Computed values

Formula	Space group	Functional	Direction-averaged hole mass m_h (harmonic mean) [m_e]
ZrSHCl	R3m	GGA-PBEsol	0.829